r2SCAN gives a (120)-oriented orthorhombic SrRuO3 surface (space group Pnma, #62) a WF of 4.2 eV. Experiment gives SrRuO3 (Pnma) a work function of 5.3 eV (approximate value).
PBEsol predicts that a (001)-oriented orthorhombic Hf2Co2H surface (space group Cmce, #64) has a WF of 4.1 eV.
r2SCAN gives a (021)-oriented orthorhombic VCr2C surface (space group Cmcm, #63) (treated as non-magnetic) a WF of 4.6 eV.
r2SCAN predicts that a (001)-oriented tetragonal KCo2N2 surface (space group I4/mcm, #140) has a WF of 1.1 eV.
r2SCAN predicts that a (311)-oriented Heusler Fe2TiSb surface has a WF of 3.8 eV.
r2SCAN gives a (10-2)-oriented monoclinic Ir2WO6 surface (space group P2/c, #13) a WF of 5.8 eV.
r2SCAN predicts that a (101)-oriented tetragonal Fe2NiPt surface (space group P4/mmm, #123) has a WF of 4.6 eV.
r2SCAN gives a (0001)-oriented rhombohedral Mg2V2Rh5Al surface (space group R-3m, #166) a WF of 3.8 eV.
r2SCAN gives a (0001)-oriented hexagonal Tc4CN surface (space group P-6m2, #187) a WF of 5.7 eV.
r2SCAN gives a (21-1)-oriented monoclinic Sc2NiCu surface (space group P21/m, #11) (treated as non-magnetic) a WF of 3.4 eV.
r2SCAN predicts that a (100)-oriented half-Heusler MgNiSb surface (treated as non-magnetic) has a WF of 4.0 eV.
r2SCAN gives a (100)-oriented orthorhombic W2Tc2H3 surface (space group Pbam, #55) a WF of 4.8 eV.